| Compound | Symmetry | Functional | Theoretical electronic band gap [eV] |
|---|---|---|---|
| GaNi2La2 | Cmmm | HSEsol+SOC | 0.00 |
| NiTe5 | P2/m | PBEsol+DMFT | 0.00 |
| Ag3Au3Mg2 | Immm | DFT-HSE06 | 0.00 |
| Ag2SiAs2 | I-42d | DFT-HSE06 | 0.62 |